Crystal & Case & Functional & Remark & Hf 4f7/2 CLS relative to the substrate component [eV] \\
\hline
bare monoclinic HfO2(-111) & surface Hf atom (bonded to 6 O, and to N of the adsorbate; 1.3 Å below the adsorbate-free surface's top heavy atom) beside intact adsorbed pyridine, coverage 0.76 per nm² & HSE06 ΔSCF on r²SCAN+rVV10 geometries & its lab check passed, but had no case like this; less sure for a transition metal in a compound & 0.05 \\